DFT-r2SCAN gives an O atom (bonded to 1 Ga and 2 Zn; 2.44 Å from the defect) at interstitial H (charge -1; as a hydroxyl; nearest metals Zn at 2.4 Å, Zn at 2.4 Å, Ga at 2.5 Å, Zn at 2.6 Å and Ga at 2.8 Å) in amorphous InGaZnO_x (In/Ga/Zn molar ratio 4/2/3) (remark: not checked against measurements; a learned potential made the glass; it may ionize in a larger cell; metals trap two of the electrons, and in HSE06 such forms are almost never as stable as charge +1; without the cell's charged background, about 0.2 eV higher per unit of positive charge; with the core hole its sign may differ) an O 1s BE shift (initial state only) vs. mean O BE of the defect-free film of -0.84 eV and an initial-state O 1s core-level shift (CLS) from the same atom's binding energy in the pristine structure of -0.33 eV. DFT-r2SCAN predicts that O interstitial in low-density amorphous InGaZnO4 (5.24 g/cm³) (at a site where it rests at charge 0 as a peroxide ion, with O bonded to Ga at 1.93 Å, In at 2.14 Å, and O bonded to In at 2.24 Å, Zn at 2.31 Å, In at 2.31 Å, Fermi level at the conduction band minimum, against ½O2) (remark: a learned potential made the glass; not checked against measurements, and a related check on crystals missed; a single hole may be bound too weakly; one site in one model) has an E_f (q = -1) of 0.33 eV. DFT-r2SCAN gives Li in an interstitial site at the coherent twin boundary with (111) twin plane in GaSb (gallium antimonide) in F-43m, No. 216 (rotational twin, charge state +1) (remark: not checked against measurements) a minimum segregation energy over sites in the planar fault, for the side of the polar fault on which the defect has the lower energy, negative if bound to the fault of -0.012 eV. HSE06-D3(BJ)//r²SCAN+rVV10 predicts that the etch step (*N)2SiF2 + H2O(g) → (*N)SiF2(OH) + *NH (H2O breaking the Si-N back bond; once the site has reacted with 1 HF; the site also has a dative bond to *NH2) on β-Si3N4(0001) slab capped with 6.0 OH/nm² and 6.0 NH/nm² (lateral cell size: 1.50 nm²) (remark: not checked against measurements; the surface is metastable, as it has a lower form) has an E_ads of the reactant (negative if bound) of -0.78 eV and a reaction energy from separated reactants to product of 0.05 eV.